DFT results

| Crystal | Space group | Case | experiment | Theory | Remark | Valence band maximum below the vacuum level [eV] |
|---|---|---|---|---|---|---|
| wurtsalt N2ZnZr | - | (11-20) face, d_slab = 4.9 Å | - | DFT-PBEsol | - | 4.24 |
| Ca2GeS4 | Fddd | (001) surface, 11.3 Å film | - | r2SCAN+D3(BJ) | - | 6.35 |
| CaGa2N4Si | I-42m, tetragonal | (100) face, d_slab = 9.8 Å | - | HISS+SOC | - | 6.49 |
| HfPt2S3Se3 | - | point defect N_S (site 2 of 3) in a sheet, 1 out of 9 | - | HSE12s | doubtful | 6.11 |
| Hf3S4Se2 | - | sheet | - | DFT-PBEsol | - | 5.91 |
| Br4Cu2KLi | I222, orthorhombic | (001) face, d_slab = 12.5 Å | - | DFT-r2SCAN | - | 5.42 |
| InSb2Se | P-1, triclinic | (010) face, d_slab = 13.9 Å | - | DFT-HSE06 | - | 5.11 |
| Bi2S2Te | R-3m, rhombohedral | two-dimensional (2D) nanosheet, 3-layer stack | - | HSE06+D3 | - | 6.63 |
| Mg2SeI2 | - | Te substituting for Se in a sheet, 1 in 9 | - | DFT-HSE06 | - | 6.73 |
| calcium carbonate-IIIb | - | (010) face, d_slab = 12.1 Å | - | DFT-HSE06 | - | 7.52 |
| Y2MnAsO8 | I-4m2 | (100) surface, 10.6 Å film | - | HISS | - | 8.57 |
| InGaSSe | Pmn21 | (100) surface, 3.9 Å film | - | HSE06+D3(BJ) | - | 6.02 |
| KBr3 | R-3m | (11-20) surface, 10.6 Å film | - | DFT-r2SCAN | - | 6.48 |
| SSe3SnZr | Pm, monoclinic | two-dimensional (2D) nanosheet, 1 layer thick | - | r2SCAN+D3(BJ) | doubtful | 6.29 |
| ZnSe | R3m | (11-20) surface, 4.0 Å film | ZnSe (phase not stated): ionisation energy 6.82 eV (photothreshold) | DFT-PBEsol | - | 5.92 |
| ClSbSe | R-3m, rhombohedral | two-dimensional (2D) nanosheet, 5-layer stack | - | r2SCAN+D4 | doubtful | 6.46 |
| H2HfTe | R3m, rhombohedral | (11-20) face, d_slab = 7.1 Å | - | MS0 | - | 4.99 |
| CdGeO3 (cadmium metagermanate) | C2/c, monoclinic | (001) face, d_slab = 10.5 Å | - | r2SCAN+D3(BJ) | - | 6.78 |
| Cs2O6PdTe | P-3m1, trigonal | (11-20) face, d_slab = 6.4 Å | - | DFT-r2SCAN | - | 5.98 |
| ZrTiO4 (zirconium titanate) | P-421m, tetragonal | (100) face, d_slab = 9.4 Å | - | DFT-HSE06 | - | 8.57 |
| Sr6SeTe5 | C2/m | (010) surface, 6.9 Å film | - | HSE12s | - | 4.31 |
| MgSeO4 (magnesium selenate) | I-4, tetragonal | (100) face, d_slab = 10.8 Å | - | N12-SX | - | 9.84 |
| HgO2Zn | I-42d, tetragonal | (110) face, d_slab = 7.0 Å | - | DFT-HSE06 | - | 7.00 |
| BrCl4Na5 | C2/m, monoclinic | (010) face, d_slab = 4.0 Å | - | DFT-r2SCAN | - | 6.64 |